| formula | system | functional | remark | ¹⁷O NMR quadrupolar coupling parameter C_Q [MHz] | EFG asymmetry parameter η |
|---|---|---|---|---|---|
| a-InGaZnO4 (low density, 4.75 g/cc) | O atom (bonded to 2 In and 1 Ga; 3.77 Å from the defect) at an O vacancy holding one H (charge -1; as H on metal; the missing O was bonded to 2 In and 1 Zn; nearest metals Zn at 1.8 Å, In at 2.3 Å, In at 2.3 Å, Ga at 3.2 Å and Ga at 3.7 Å) | r2SCAN | such values missed their lab check; a learned potential made the glass; metals trap two of the electrons, and in HSE06 such forms are almost never as stable as charge +1 | 4.78 | 0.66 |